compound; symmetry; case; method; remark; result
Lu2PdAg; P4/mmm, tetragonal; -; LDA+U; -; calculated electronic band gap 0.0 eV
KRuO3; P21/m, monoclinic; -; DFT-HSE06; doubtful; calculated electronic band gap 1.0 eV
ZnCrO3; R-3, rhombohedral; -; DFT-r2SCAN; -; average volume per atom 10 Å³/atom
MgTaIrZn; F-43m, cubic; -; optPBE-vdW; -; ΔHf -0.3 eV/atom
VSi; P213, cubic; -; DFT-PBEsol; -; "N(E) within ~0.4 eV of EF 0.594 states/eV per atom; highest Γ-point phonon frequency of the simulation cell 474.0 cm⁻¹"
Ga4AlP2Bi3; R3m, rhombohedral; -; DFT-HSE06; -; calculated electronic band gap 0.0 eV
Al3NAs2; I-4m2, tetragonal; under biaxial strain of +1.5% in the (001) plane; DFT-r2SCAN; -; "strain energy Es 3.843 meV atom⁻¹; average in-plane stress (σxx + σyy)/2 (tensile > 0) 2.301 GPa"
WRh; P4/mmm, tetragonal; -; DFT-r2SCAN; -; "density 16.27 g/cc; mean nearest-neighbour distance 2.736 Å; a-axis lattice constant 2.736 Å; cell length c 3.910 Å; mean distance d_avg of the 12 nearest atoms from the Rh site 2.745 Å"
K2PbSe2O8; R-3m; -1.6% biaxial strain in the (11-20) plane; DFT-r2SCAN; without LO-TO splitting; top zone-centre optical mode 904 cm⁻¹
palladium diphosphide; C2/c, monoclinic; -1.6% uniaxial strain parallel to [001]; PBEsol+DMFT; -; "largest long-lived d-shell local moment in the paramagnetic state 0.000 μ_B; maximum short-time (τ = 0) d-shell moment 0.769 μ_B"
Cu2C4N2H4IBr; P1, triclinic; -; PBEsol+D3; doubtful; electron effective mass m* 2.25 m₀
Bi2Te2SeS; P-1, triclinic; -; rev-vdW-DF2; -; "shear modulus (VRH average) 9.70 GPa; Young's modulus (Voigt–Reuss–Hill average) 25.74 GPa; Poisson's ratio (Hill) 0.328; longitudinal wave velocity of the polycrystalline aggregate 2.361 km/s; vt (polycrystal) 1.196 km/s; θD^el 125.7 K"